Computed values

According to GGA-PBEsol, HfTi2Pt4Sb4 in I-42m has a shear modulus (Hill average) of 48.64 GPa, a Young's modulus (Hill average) of 130.0 GPa, an elastic constant C11 of 183.9 GPa, an elastic constant C12 of 110.1 GPa and an elastic constant C13 of 107.7 GPa.

According to PET-OMAD-S (machine-learned potential), Ga2Cu2ScY in No. 164 has a shear modulus (Hill average) of 49.06 GPa, a Young's modulus (Hill average) of 123.9 GPa, an elastic constant C11 of 184.0 GPa, an elastic constant C12 of 61.35 GPa, an elastic constant C13 of 48.89 GPa and an elastic constant C33 of 117.3 GPa.

At the PET-MAD-S 1.6 (machine-learned potential) level, SnZn2AuLa in No. 107 shows a shear modulus (Hill average) of 25.08 GPa, a Young's modulus (Hill average) of 68.21 GPa, an elastic constant C11 of 110.6 GPa, an elastic constant C12 of 57.37 GPa, an elastic constant C13 of 72.88 GPa and an elastic constant C33 of 103.3 GPa.

At the PET-OMAD-S (machine-learned potential) level, HgMg4SSe4 in R3m shows a shear modulus (Hill average) of 12.45 GPa, a Young's modulus (Hill average) of 34.39 GPa, an elastic constant C11 of 69.82 GPa, an elastic constant C12 of 40.27 GPa, an elastic constant C13 of 34.40 GPa and an elastic constant C33 of 75.05 GPa.

At the SevenNet-0 (machine-learned potential) level, CsGeSbI6 in No. 149 shows a shear modulus (Hill average) of 2.96 GPa, a Young's modulus (Hill average) of 7.79 GPa, an elastic constant C11 of 12.53 GPa, an elastic constant C12 of 4.95 GPa, an elastic constant C13 of 5.51 GPa and an elastic constant C33 of 7.80 GPa.

According to SevenNet-0 (machine-learned potential), ordered Al0.5In1.5O3 in No. 146 has a shear modulus (Hill average) of 64.18 GPa, a Young's modulus (Hill average) of 169.8 GPa, an elastic constant C11 of 278.1 GPa, an elastic constant C12 of 141.5 GPa, an elastic constant C13 of 103.7 GPa and an elastic constant C33 of 212.4 GPa.

According to GGA-PBEsol, BaLi2SbP in No. 107 has a shear modulus (Hill average) of 32.89 GPa, a Young's modulus (Hill average) of 77.23 GPa, an elastic constant C11 of 91.43 GPa, an elastic constant C12 of 17.54 GPa, an elastic constant C13 of 20.30 GPa and an elastic constant C33 of 61.38 GPa.

According to GGA-PBEsol, Au2Rb2Cs2HCl in No. 10 has a shear modulus (Hill average) of 5.62 GPa, a Young's modulus (Hill average) of 14.51 GPa, a highest zone-centre vibration of the computed cell of 496.8 cm⁻¹, an energy of mixing from Cs4Au2HCl and Rb4Au2HCl in the P2/m structure of 2.765 meV/atom, a Poisson's ratio (Hill average) of 0.289 and a longitudinal speed of sound in a polycrystal of 2.006 km/s.

At the PET-OMat-S (machine-learned potential) level, Al5N4P in No. 119 shows a shear modulus (Hill average) of 83.42 GPa, a Young's modulus (Hill average) of 212.6 GPa, an elastic constant C11 of 250.5 GPa, an elastic constant C12 of 93.82 GPa, an elastic constant C13 of 124.9 GPa and an elastic constant C33 of 225.2 GPa.

According to PET-OMat-S (machine-learned potential), In2ScKBr6 in No. 146 has a shear modulus (Hill average) of 3.11 GPa, a Young's modulus (Hill average) of 8.58 GPa, an elastic constant C11 of 18.49 GPa, an elastic constant C12 of 13.91 GPa, an elastic constant C13 of 8.96 GPa and an elastic constant C33 of 11.82 GPa.

At the GGA-PBEsol level, AuCuAg2Cs4Te4 in No. 44 shows a shear modulus (Hill average) of 15.55 GPa, a Young's modulus (Hill average) of 39.58 GPa, a highest zone-centre vibration of the computed cell of 170.7 cm⁻¹, an energy of mixing from Cs2AgAuTe2 and Cs2AgCuTe2 in the P-6m2 structure of -1.363 meV/atom, a Poisson's ratio (Hill average) of 0.273 and a longitudinal speed of sound in a polycrystal of 2.877 km/s.

At the GGA-PBEsol level, Bi2CaS2O2 in No. 8 shows a shear modulus (Hill average) of 12.85 GPa, a Young's modulus (Hill average) of 32.97 GPa, a highest zone-centre vibration of the computed cell of 426.7 cm⁻¹, a Poisson's ratio (Hill average) of 0.283, a longitudinal speed of sound in a polycrystal of 2.710 km/s and a transverse speed of sound in a polycrystal of 1.492 km/s.

According to GGA-PBEsol, Sr2BaO3 in No. 71 has a shear modulus (Hill average) of 49.77 GPa, a Young's modulus (Hill average) of 125.4 GPa, a Poisson's ratio (Hill average) of 0.260, a longitudinal speed of sound in a polycrystal of 5.284 km/s and a transverse speed of sound in a polycrystal of 3.010 km/s.

At the PET-OMat-S (machine-learned potential) level, Ni6Lu2YCa3 in No. 65 shows a shear modulus (Hill average) of 28.11 GPa, a Young's modulus (Hill average) of 72.93 GPa, a Poisson's ratio (Hill average) of 0.297, a longitudinal speed of sound in a polycrystal of 3.868 km/s, a transverse speed of sound in a polycrystal of 2.078 km/s and an elastic Debye temperature of 257.2 K.

At the SevenNet-l3i5 (machine-learned potential) level, LuLaO2 in R-3m shows a shear modulus (Hill average) of 46.89 GPa, a Young's modulus (Hill average) of 123.3 GPa, an elastic constant C11 of 233.6 GPa, an elastic constant C12 of 110.7 GPa, an elastic constant C13 of 47.28 GPa and an elastic constant C33 of 159.5 GPa.

At the PET-OMAD-S (machine-learned potential) level, NbAl2C2 in R-3m shows a shear modulus (Hill average) of 78.24 GPa, a Young's modulus (Hill average) of 201.3 GPa, an elastic constant C11 of 359.9 GPa, an elastic constant C12 of 94.02 GPa, an elastic constant C13 of 70.65 GPa and an elastic constant C33 of 248.7 GPa.

At the SevenNet-l3i5 (machine-learned potential) level, GaCoHfMg in No. 216 shows a shear modulus (Hill average) of 20.32 GPa, a Young's modulus (Hill average) of 57.67 GPa, an elastic constant C11 of 136.9 GPa, an elastic constant C12 of 109.2 GPa, an elastic constant C44 of 26.22 GPa and a Poisson's ratio (Hill average) of 0.419.

According to PET-OMAD-S (machine-learned potential), ZrSi2C3 in No. 44 has a shear modulus (Hill average) of 84.54 GPa, a Young's modulus (Hill average) of 219.7 GPa, a Poisson's ratio (Hill average) of 0.299, a longitudinal speed of sound in a polycrystal of 8.377 km/s, a transverse speed of sound in a polycrystal of 4.485 km/s and an elastic Debye temperature of 650.0 K.

According to PET-OMAD-S (machine-learned potential), MgPbSeTe in No. 160 has a shear modulus (Hill average) of 25.03 GPa, a Young's modulus (Hill average) of 64.07 GPa, an elastic constant C11 of 79.94 GPa, an elastic constant C12 of 30.15 GPa, an elastic constant C13 of 35.45 GPa and an elastic constant C33 of 74.87 GPa.

According to PET-OMat-S (machine-learned potential), HfNi2As2 in No. 164 has a shear modulus (Hill average) of 17.49 GPa, a Young's modulus (Hill average) of 50.35 GPa, an elastic constant C11 of 218.5 GPa, an elastic constant C12 of 112.4 GPa, an elastic constant C13 of 97.69 GPa and an elastic constant C33 of 194.4 GPa.

According to SevenNet-0 (machine-learned potential), YZn3As3 in P63/mmc has a shear modulus (Hill average) of 24.08 GPa, a Young's modulus (Hill average) of 63.91 GPa, an elastic constant C11 of 104.9 GPa, an elastic constant C12 of 54.14 GPa, an elastic constant C13 of 36.53 GPa and an elastic constant C33 of 94.18 GPa.

According to r²SCAN, Ta2MgS6 in No. 12 has a shear modulus (Hill average) of 8.72 GPa, a Young's modulus (Hill average) of 23.49 GPa, a Poisson's ratio (Hill average) of 0.346, a longitudinal speed of sound in a polycrystal of 3.003 km/s and a transverse speed of sound in a polycrystal of 1.455 km/s.

At the MACE-MPA-0 (machine-learned potential) level, KCsGeCl6 in No. 216 shows a shear modulus (Hill average) of 5.56 GPa, a Young's modulus (Hill average) of 13.85 GPa, a highest zone-centre vibration of the computed cell of 296.6 cm⁻¹, a Poisson's ratio (Hill average) of 0.246, a longitudinal speed of sound in a polycrystal of 2.458 km/s and a transverse speed of sound in a polycrystal of 1.427 km/s.

According to PET-OMAD-S (machine-learned potential), PtNi2Sc3 in No. 164 has a shear modulus (Hill average) of 46.76 GPa, a Young's modulus (Hill average) of 124.1 GPa, a highest zone-centre vibration of the computed cell of 255.2 cm⁻¹, an energy of mixing from ScNi and ScPt in the Pm-3m structure of -13.94 meV/atom, a Poisson's ratio (Hill average) of 0.327 and a longitudinal speed of sound in a polycrystal of 4.848 km/s.

At the HSE level, ZnNiO2 in Pmmm shows a shear modulus (Hill average) of 93.18 GPa, a Young's modulus (Hill average) of 241.9 GPa, a highest zone-centre vibration of the computed cell of 561.7 cm⁻¹, a largest spin moment on one atom of 1.707 μB, a Poisson's ratio (Hill average) of 0.298 and a longitudinal speed of sound in a polycrystal of 6.863 km/s.

At the PET-MAD-S 1.6 (machine-learned potential) level, InAg5 in No. 155 shows a shear modulus (Hill average) of 27.08 GPa, a Young's modulus (Hill average) of 72.82 GPa, an elastic constant C11 of 119.3 GPa, an elastic constant C12 of 69.34 GPa, an elastic constant C13 of 49.90 GPa and an elastic constant C33 of 126.3 GPa.

According to PET-MAD-S 1.6 (machine-learned potential), GaInAlBSb3As in No. 6 has a shear modulus (Hill average) of 31.80 GPa, a Young's modulus (Hill average) of 80.41 GPa, a highest zone-centre vibration of the computed cell of 517.8 cm⁻¹, an energy of mixing from AlInGaBAs4 and AlInGaBSb4 in the Pm structure of 51.54 meV/atom, a Poisson's ratio (Hill average) of 0.265 and a Vickers hardness (empirical estimate) of 4.801 GPa.

At the PET-OMat-S (machine-learned potential) level, CuLa3N in No. 123 shows a shear modulus (Hill average) of 27.55 GPa, a Young's modulus (Hill average) of 71.40 GPa, an elastic constant C11 of 95.13 GPa, an elastic constant C12 of 47.20 GPa, an elastic constant C13 of 31.90 GPa and an elastic constant C33 of 112.9 GPa.

According to GGA-PBEsol, SrBaSi in No. 216 has a shear modulus (Hill average) of 12.39 GPa, a Young's modulus (Hill average) of 32.02 GPa, an elastic constant C11 of 53.10 GPa, an elastic constant C12 of 11.93 GPa, an elastic constant C44 of 8.71 GPa and a Poisson's ratio (Hill average) of 0.292.

At the MACE-MPA-0 (machine-learned potential) level, ordered Mg0.75Hg0.25O in No. 44 (remark: doubtful: the cell is unstable against strain in DFT) shows a shear modulus (Hill average) of 26.49 GPa, a Young's modulus (Hill average) of 73.07 GPa, a Poisson's ratio (Hill average) of 0.379, a longitudinal speed of sound in a polycrystal of 4.999 km/s, a transverse speed of sound in a polycrystal of 2.206 km/s and an elastic Debye temperature of 316.4 K.

At the SevenNet-l3i5 (machine-learned potential) level, CdGa2S3Se in P1 shows a shear modulus (Hill average) of 17.80 GPa, a Young's modulus (Hill average) of 45.49 GPa, a Poisson's ratio (Hill average) of 0.278, a longitudinal speed of sound in a polycrystal of 3.741 km/s, a transverse speed of sound in a polycrystal of 2.075 km/s and an elastic Debye temperature of 236.9 K.

At the MACE-MPA-0 (machine-learned potential) level, W3Nb2C2N3 in No. 187 shows a shear modulus (Hill average) of 113.1 GPa, a Young's modulus (Hill average) of 303.9 GPa, an elastic constant C11 of 506.7 GPa, an elastic constant C12 of 255.1 GPa, an elastic constant C13 of 198.5 GPa and an elastic constant C33 of 606.4 GPa.